* Ag3Cd (0001) (space group P6_3/mmc, No. 194), thickness t = 4.8 Å: revPBE (remark: doubtful: it includes the strain energy of another functional's geometry) surface formation energy 0.44 J m⁻²
* Al5GaP2As4 (space group Cm): PBEsol enthalpy of formation -0.45 eV per atom
* fluorite-type F2Pb (111), thickness t = 10.2 Å: PBEsol electron affinity 2.44 eV
* In5PSb4 (space group R3m, No. 160), Sn_{Sb} defect (site 4 of 4), substituted fraction x = 1/12: r2SCAN a-axis length 4.533 Å, lattice parameter c 56.04 Å, average distance from the impurity site to the 4 nearest atoms 2.781 Å, atomic volume change ΔΩ/Ω0 -0.052 %
* CdCl2-type Br2Cd (space group R-3m, No. 166), two-dimensional crystal, N = 2 layers: PBE+D3 energy of cleavage 0.20 J m⁻²
* CdTe5Zn4 (space group R3m, No. 160): LDA calculated energy band gap 0.89 eV
* Ge3N8Si3 (space group R-3m, No. 166), V_{N}^× defect (next to 3 Ge and 1 Si), 28-atom supercell, referenced to the pure elements: PBE (remark: doubtful: it includes the strain energy of another functional's geometry) E_f 3.34 eV
* Al4GaN5 (space group R3m), neutral Al vacancy (site 2 of 4), 40-atom cell, from the pure elements: MACE-MPA-0 (machine-learned potential) E_f 8.77 eV
* CoFe3Ni8 (space group Pmmm, No. 47), Al_{Ni} defect (site 2 of 5), doped with 12.5% aluminum: PBE average DOS within approximately ±0.4 eV of the Fermi level 0.898 states/eV per atom, spin polarization near the Fermi level -52.60 %, highest spin moment of any atom 2.839 Bohr magnetons
* Li3Sb (space group P63/mmc), (11-20) surface, 4.6 Å film: HSE06@PBE calculated energy band gap 1.36 eV; vs experiment: Li3Sb (hexagonal, P63/mmc): band gap = 1.0 eV (n-type photocathode)
* InN4ScY2 (space group I4/mmm, No. 139): LDA calculated energy band gap 0.36 eV
* 4H-S2Sn, two-dimensional crystal, N = 3 layers: PBE+D3(BJ) electron affinity 5.31 eV; vs experiment: S2Sn (P-3m1): electron affinity = 4.16 eV (single crystal, 300 K, slight surface contamination, possible band bending, XPS and IPES)
* Cu (110), thickness t = 3.8 Å: LDA average DOS within approximately ±0.2 eV of the Fermi level 0.366 states/eV per atom
* GeSi (space group P6_3mc, No. 186), Pb_{Ge} defect (site 1 of 2), substituted fraction x = 1/16: PBEsol a-axis length 3.945 Å, lattice parameter c 12.95 Å, average distance from the impurity site to the 4 nearest atoms 2.585 Å, atomic volume change ΔΩ/Ω0 1.909 %
* K2NiO2 (space group I4/mmm, No. 139), P_{O} defect, doped at 1 in 10, biaxially strained by -1% in the (001) plane: PW91 net spin magnetic moment per cell 9 Bohr magnetons, highest spin moment of any atom 1.267 Bohr magnetons
* Li2HfF6 (space group P-31m), (10-10) surface, 8.6 Å film: PET-MAD-S 1.6 (machine-learned potential) surface formation energy 0.38 J m⁻²
* CrLiSSe (11-20) (space group R3m, No. 160), thickness t = 5.4 Å: AM05 electron work function 4.46 eV
* CuPt-ordered Ga2PAs (space group R3m), (11-20) surface, 4.0 Å film: HSE06@PBE calculated Eg (direct) 1.403 eV; vs experiment: GaP0.5As0.5 (alloy, F-43m): smallest direct gap = 2.04 eV (polycrystal, 1e+17 carriers per cm³, 300 K, electroreflectance)
* SnGeSe3S, sheet: PBEsol average nearest-neighbor distance 2.535 Å, thickness d from the bottommost to the topmost atom 3.148 Å, a-axis length 7.291 Å, cell parameter along the b axis 12.65 Å, average distance from Se to its 3 nearest neighbors 2.617 Å, average distance from S to its 3 nearest neighbors 2.533 Å
* zincblende CSi, Ga_{Si} defect, substituted fraction x = 1/16: PET-OMat-S (machine-learned potential) ΔE_sub 2.29 eV
* CdHgS4Zn2 (11-20) (space group P3m1, No. 156), thickness t = 9.8 Å: HSE06@PBE ionization potential (IP) 6.46 eV
* Al2SSe (space group P3m1, No. 156), two-dimensional crystal, N = 2 layers: PBE+D3(BJ) energy of cleavage 0.30 J m⁻²
* Pb2SSe (space group P4/mmm, No. 123): PBEsol mass density 8.031 g/cm3, average nearest-neighbor distance 3.006 Å, average distance from S to its 6 nearest neighbors 3.006 Å, average distance from Se to its 6 nearest neighbors 3.006 Å
* C2SiSn (space group R3m, No. 160): PBEsol a-axis length 3.322 Å, lattice parameter c 16.38 Å, mass density 5.434 g/cm3, average nearest-neighbor distance 1.950 Å, average distance from Sn to its 4 nearest neighbors 2.122 Å